DFT results

* potassium manganese oxide K3MnO3 (space group P2_1/c): r²SCAN+U G 18.9 GPa, modulus of elasticity in tension 49.4 GPa, transverse contraction ratio 0.31, calculated density 2.89 g/cm³, bulk modulus 42.1 GPa, universal anisotropy index A^U 0.64
* Ta4GeSi (space group P4/mcc): DFT (r2SCAN) average QTAIM charge of Ta 0.67 e, average QTAIM charge of Ge -1.29 e, average QTAIM charge of Si -1.40 e
* rubidium beryllium molybdenum fluoride RbBe2MoF8 (space group R-3): r²SCAN+U formation enthalpy -3.23 eV per atom
* Ti6MoIr5 intermetallic (space group Cmmm): DFT (r2SCAN) plasma frequency ωp 4.32 eV, rms band velocity at the Fermi level 4.11 ×10⁵ m/s, figure of merit ρ0λ 11.7 ×10⁻¹⁶ Ω m², lowest free-carrier plasma energy 3.49 eV, largest principal plasma frequency 5.57 eV, ρ × λ (best axis) 7.22 ×10⁻¹⁶ Ω m²
* Y2Pt3GaAl4 intermetallic (space group P-4m2): DFT (r2SCAN) worst-axis ρ0λ 31.4 ×10⁻¹⁶ Ω m²
* Ca2Au15Sn2 intermetallic (space group R-3m): DFT (r2SCAN) unscreened Drude ħω_p 4.35 eV, lowest of the three principal unscreened plasma energies 3.89 eV, −Re(ε)/Im(ε) at a wavelength of 633 nm 0.71, solar absorptance at zero transmittance 32 %, visible light transmission (VLT) through a 10 nm film 33 %, width of the energy range where the principal components of Re ε differ in sign 0.00 eV
* calcium indium tin telluride CaIn2SnTe4 (space group P2/m): r²SCAN+rVV10 G 18.0 GPa, modulus of elasticity in tension 47.7 GPa, transverse contraction ratio 0.32, calculated density 6.02 g/cm³, bulk modulus 44.9 GPa, universal anisotropy index A^U 1.5
* La3Ag11 intermetallic (space group Immm): DFT (r2SCAN) unscreened Drude ħω_p 3.54 eV, lowest of the three principal unscreened plasma energies 3.00 eV, lowest plasmon energy 9.03 eV, −Re(ε)/Im(ε) at a wavelength of 633 nm 0.73, solar absorptance at zero transmittance 34 %, visible light transmission (VLT) through a 10 nm film 37 %